{"formula": "iodine pentafluoride (IF5)", "sg": "Cm, No. 8", "xc": "r2SCAN", "CBM effective mass [m_e]": 6.11}
{"formula": "KIF6", "sg": "R-3", "xc": "r2SCAN", "CBM effective mass [m_e]": 4.61}
{"formula": "K2HgCl2F2", "sg": "I4/mmm", "xc": "r2SCAN", "CBM effective mass [m_e]": 0.62}
{"formula": "CsLiWO4", "sg": "F-43m", "xc": "r2SCAN", "CBM effective mass [m_e]": 0.58}